| Compound | Symmetry | Case | Functional | Remark | Result |
|---|---|---|---|---|---|
| amorphous SiO₂ with a methylated surface, used as a model of SiOCH, having 2.8 Si-CH₃ and 1.4 OH per square nanometer | - | reaction O-H* + Ru(acac)2(CO)2 → O-Ru(acac)(CO)2* + Hacac (Ru(acac)2(CO)2 = bis(acetylacetonato)dicarbonylruthenium) at a full inhibitor layer of bis(dimethylamino)dimethylsilane (bound by SiMe2(NMe2)2 + H* → SiC4H12N* + C2H7N; 0.7 per nm²), cell footprint 1.45 nm² | ωB97M-V//r2SCAN+rVV10 | not checked against measurements; one patch of a glass that a learned potential made; the slab may have a lower form | reaction energy with the products still adsorbed, referenced to the separated reactants 0.17 eV; reaction energy between isolated reactants and isolated products 1.54 eV |
| hydroxylated monoclinic ZrO₂ (1̄11) facet with 4.5 μ-OH groups per nm² | - | O atom (in C4H10O3P; bonded to H and P, and to Zr of the surface; donating an H bond to O) of reacted BuPO3H2 (split into C4H10O3P (on Zr) and H (on O)), surface coverage 0.75 nm⁻² | r2SCAN on r2SCAN+rVV10 geometries | other products may be lower | ground-state Bader charge of O -1.49 e; q_Bader(O) with the core hole (hole charge included) -0.91 e; screening electrons gained by the adsorbate with the core hole (Bader count, which overstates charge transfer) 0.19 |
| gaseous GaH2(NMe3) | - | name: dihydrido(trimethylamine)gallium | B2GP-PLYP-D3(BJ)//ωB97X-D3(BJ) | not checked against measurements | VIE 6.27 eV; AIE 5.23 eV; EA_ad 0.40 eV; anion VDE 0.94 eV |
| β-phase Si₃N₄ (0001) surface functionalized with chlorine at 6.0 atoms/nm² and NH at 6.0 groups/nm² | - | etch step (*N)2(*NH)SiCl + HF(g) + HF(g) → (*N)2(*NH)SiF + HCl(g) + HF(g) (HF replacing Cl, with a second HF as the proton's relay), computational cell spanning 1.50 nm² in the surface plane | HSE06-D3(BJ)//r2SCAN+rVV10 with a CCSD(T) cluster correction | r2SCAN+rVV10 missed its lab check on barriers | forward barrier from the adsorbed state 1.95 eV; transition state energy ETS referenced to the free reactants 1.47 eV; reverse barrier from the adsorbed products 2.45 eV |
| silicon (100) surface (2×1) whose dimers each carry one hydrogen atom and one OH group, with all the groups on the same side of the row | - | C atom (bonded to 3 H and Ga; one of 3 alike) of intact adsorbed GaMe3, surface coverage 0.85 nm⁻² | PBEsol ΔSCF on r2SCAN+rVV10 geometries | its lab check passed, but had no case like this | C 1s core ionization energy (relative to the vacuum level of the surface with no adsorbate, calibrated using one experimental peak) 287.66 eV |
| low-density a-InGaZnO₄ (ρ = 5.24 g/cm³) | - | In atom (bonded to 5 O; 3.14 Å from the defect) at an O vacancy holding one H (charge -1; as H on metal; the missing O was bonded to 2 Ga and 1 Zn; nearest metals Ga at 1.4 Å, Ga at 1.4 Å, Zn at 1.9 Å, Ga at 3.8 Å and In at 3.8 Å) | DFT-r2SCAN | not checked against measurements; a learned potential made the glass; metals trap two of the electrons, and in HSE06 such forms are almost never as stable as charge +1; without the cell's charged background, about 0.2 eV higher per unit of positive charge; with the core hole its sign may differ | initial-state In 1s core-level shift (CLS) from the mean In binding energy in the defect-free film 0.22 eV; initial-state In 1s core-level binding energy shift relative to the same atom in the defect-free structure 0.02 eV |
| wurtzite Al0.67Sc0.33N with Ti on 4.17% of the cation sites and C on 4.17% of the anion sites | - | stress-free, one quasi-random Al30Sc16Ti2C2N46 cell, uniform polarization reversal through the layered hexagonal structure | r2SCAN+rVV10 | this method missed its lab check; real films switch at far lower fields | Ec (intrinsic, max. path slope, forward) 11.4 MV/cm; intrinsic coercive field from the maximum slope of the switching path, backward 10.0 MV/cm |
| tetragonal (P42/nmc) HfO2 with Er on 12.5% of the cation sites and compensating vacancies on 3.12% of the O sites | - | stress-free, one quasi-random Hf28Er4O62 cell | DFT-PBEsol | not checked against measurements; the tetragonal cell is distorted, and is tetragonal only on average | average high-frequency dielectric constant ε∞ 5.04 |
| amorphous In-Ga-Zn oxide (In:Ga:Zn = 1:4:1) | - | O atom (bonded to 3 Ga; to 4 Ga without the defect; 2.64 Å from the defect) at an O vacancy holding two H (charge +2; as one H on metal and a hydroxyl; the missing O was bonded to 3 Ga; nearest metals Ga at 1.8 Å, Ga at 2.4 Å, Ga at 2.8 Å, Ga at 2.9 Å and Ga at 3.1 Å) | LAK on r2SCAN geometries | such values missed their lab check; a learned potential made the glass | C_Q(¹⁷O) -2.48 MHz |
| m-HfO₂(1̄11) with surface hydroxyls present as bridging OH (2.3 nm⁻²) and terminal OH (2.3 nm⁻²) | - | reaction SiMe3(NMe2) → SiMe3* + NMe2* (with further changes of bonds; SiMe3(NMe2) = (dimethylamino)trimethylsilane), cell footprint 1.31 nm² | optB88-vdW//r2SCAN+rVV10 | r2SCAN+rVV10 missed its lab check on barriers; a lower path may exist | activation energy Ea referenced to the adsorbed state 1.22 eV; ΔETS (vs. separated reactants) 0.01 eV |
| HI on Ru(0001) with every fcc hollow filled by H | - | adsorbed as the whole molecule, 0.99 per square nanometre | vdW-DF2 | not checked against measurements | E_slab+ads − E_slab − E_ads,free -0.21 eV |
| K | Im-3m | r2SCAN structure | r2SCAN + Boltzmann transport with a constant mean free path | this method missed its lab check | ordinary low-field Hall coefficient RH at 295 K (negative for electrons) -4.78 ×10⁻¹⁰ m³/C |
| reaction of [Sn(NH₃)₃(H₂O)₂]²⁺ with NH₃ in water to give [Sn(NH₃)₄]²⁺ and 2 H₂O | - | - | r2SCAN-D4/SMD//B3LYP-D4 with 12 explicit outer waters | the same calculation in ωB97M-V/SMD missed its lab check; the method's mean absolute error on like measurements is 1.9 log units | log10 of the stability constant at 25 °C -0.4 |
| clean Mo(110) surface | - | one impact of a neutral 35 eV Ar atom, incident along the normal, on a line that passes 0.87 Å from Mo at the top and 0.84 Å from Mo 2.1 Å below the top, slab at 0 K, at the moment of the greatest force on the projectile | r2SCAN+rVV10 on r2SCAN geometries | not checked against measurements; one trajectory, not a mean | E_pot relative to the resting slab plus the isolated projectile 19.02 eV |
| AlH₂F_ads on iridium (111) | - | - | rev-vdW-DF2 | a bond is so stretched that an adsorbate may be little more than its pieces | closest Al(ads)–Ir(surf) contact 2.45 Å; closest H(ads)–Ir(surf) contact 1.62 Å; length of the Al–F bond in the adsorbed state 1.65 Å |
| a Si dangling bond (backed by two O and one Si) near the interface of SiO2 on Si0.75Ge0.25(110) strained to Si | - | 1.4 Å into the amorphous SiO2 from interface 1, total charge 0, reaction: Si-H + HF → Si-F + H2 | r2SCAN+rVV10 | one path at one site in one model; not checked against measurements | reactant-state energy measured from the neutral passivated site and a gas-phase HF molecule at infinite separation -0.53 eV; energy of the activated complex (ref. charge-neutral passivated site alone and free HF) 0.92 eV; ΔE_rxn (separated reactants → separated products) -1.58 eV |
| gaseous RuOF4 | - | 10 Pa in 100 Pa of N2 | PBE0-D3(BJ) | not checked against measurements | log₁₀ of the equilibrium monomer fraction on a formula-unit basis at 100 °C 0.0; log₁₀ of the equilibrium monomer fraction on a formula-unit basis at 200 °C 0.0; log₁₀ of the equilibrium monomer fraction on a formula-unit basis at 300 °C 0.0; log₁₀ of the equilibrium monomer fraction on a formula-unit basis at 400 °C 0.0 |
| La-substituted wurtzite Al₀.₇₅Sc₀.₂₅N (12.5% cation-site substitution) | - | zero stress, single Al₃₀Sc₁₂La₆N₄₈ SQS, lowest-energy unconstrained switching path found, 48 f.u. reversed | DFT-PBEsol | not checked against measurements | ferroelectric switching energy barrier 40.8 meV per formula unit |
| near-interface N vacancy in SiO₂/Si₃N₄ | - | within a-Si₃N₄, 6.2 Å beyond interface 2, first shell of 3 Si | TASK | one site in one model; a nearby site is lower; a lower state of another sort isn't counted; the same calculation in HSE06 missed its lab check | defect effective U parameter centered on charge state +1 0.91 eV; defect effective U parameter centered on charge state 0 1.47 eV |
| the gas-phase dissociation ZrFCl⁺ → ZrF + Cl⁺ | - | - | ωB97M-V//ωB97X-D3(BJ) | not checked against measurements; a ground state's spin is unsure | dissociation energy D_0 10.95 eV |
| gas-phase dissociative ionization e⁻ + GeHEt2 → GeHEt⁺ + C2H5 + 2 e⁻ | - | - | PBE0-D3(BJ)//ωB97X-D3(BJ) | not checked against measurements | 0 K thermochemical threshold energy 10.06 eV |
| non-crystalline Ga₂O₃ | - | O atom (bonded to 3 Ga; 3.87 Å from the defect) at interstitial H (charge +1; as a hydroxyl; nearest metals Ga at 2.4 Å, Ga at 2.5 Å, Ga at 2.7 Å, Ga at 3.1 Å and Ga at 3.3 Å) | DFT-r2SCAN | not checked against measurements; a learned potential made the glass; includes a lasting rearrangement of the glass; without the cell's charged background, about 0.2 eV higher per unit of positive charge; with the core hole its sign may differ | initial-state O 1s core-level shift (CLS) from the mean O binding energy in the defect-free film 0.01 eV; initial-state O 1s core-level binding energy shift relative to the same atom in the defect-free structure 0.04 eV |
| aluminum (Al) | Fm3̄m | unsupported (111) film with a thickness of 0.69 nm, made, slab of 3 atomic layers, ordered F adlayer (7.3 atoms/nm²) on the top surface, 300 K, transport along [101̄] | RPBE on rescaled r2SCAN geometries | not checked against measurements; partly reconstructed from the ideal cut | conductance per unit width in the ballistic limit (Fermi energy shifted by -0.2 eV) 12.9 G₀/nm; conductance per unit width in the ballistic limit (Fermi energy shifted by -0.1 eV) 13.4 G₀/nm; conductance per unit width in the ballistic limit (Fermi energy shifted by +0.1 eV) 13.8 G₀/nm; conductance per unit width in the ballistic limit (Fermi energy shifted by +0.2 eV) 14.1 G₀/nm |
| Ga | Cmce | r2SCAN structure, axes a < c < b | r2SCAN with spin–orbit coupling | - | product of bulk resistivity and electron mean free path for current along a, with constant mean free path 10.3 ×10⁻¹⁶ Ω m²; ρλ along the b axis at constant λ 61.7 ×10⁻¹⁶ Ω m²; (ρ₀λ)_c, constant mean free path 24.9 ×10⁻¹⁶ Ω m²; resistivity scaling figure of merit ρλ (constant-λ approximation, from orientation-averaged σ) 19.5 ×10⁻¹⁶ Ω m² |